First-principles data

RbBa2La18Cu32Au6 (space group R-3m) | r2SCAN | Φ (lowest-energy face, lowest-energy termination): 1.94 eV